Calculated properties

| formula | space group | case | functional | remark | harmonic average of the effective mass of holes over crystal directions [m_e] |
|---|---|---|---|---|---|
| CrBr2 | No. 2 | under biaxial strain of -1% in the (001) plane | PBE+D3(BJ) | doubtful | 2.252 |